Crystal & Case & Theory & ⁶⁹Ga nuclear quadrupole coupling eQV_zz/h [MHz] & Spin density integrated over the atom's Voronoi cell [electrons] \\
\hline
GaN & $\mathrm{Li_{Ga}}$-$\mathrm{F_{i}}$ complex, charge -2, spin 1/2, about Cs symmetry, nucleus: Ga with 4 N at 1.88 to 1.97 Å, 1.88 Å from the atom with the most spin & DD-PBE0 on HSE06 geometries & 19.9 & -0.002 \\
β-Ga$_2$O$_3$ & $\mathrm{Nb_{Ga}}$, charge +1, spin 1/2, on the Ga site with 6 O at a mean 2.00 Å, about Cs symmetry, nucleus: Ga with 6 O at 1.92 to 2.08 Å, 3.12 Å from the atom with the most spin, mean of 2 alike & r2SCAN on HSE06 geometries & 8.06 & 0.015 \\